DFT results

Within r2SCAN+rVV10, a wurtzite Al0.67Sc0.33N(0001) thin-film capacitor with its top and bottom Pt(111) electrodes shorted together (8 cation planes thick, ordered alloy with zigzag chains of the rarer cation, fcc Pt strained to fit the film, abrupt single-domain model, polarized from bottom to top, with one added H atom in the layer of cation plane 7 from the bottom, one per 55 Å², neutral cell) (remark: not checked against measurements) is found to have a nearest-neighbour Sc distance of the extra H after relaxation of 2.18 Å, a nearest-neighbour N distance of the extra H after relaxation of 1.03 Å and a nearest-neighbour Al distance of the extra H after relaxation of 2.10 Å.